Computed values

| compound | space group | method | remark | mixing energy relative to MgO and MgS in the Fm3̄m structure [meV per atom] |
|---|---|---|---|---|
| Mg4SO3 | Pm-3m | GGA-PBEsol | doubtful: the cell and its end members may not have kept one structure | 337.6 |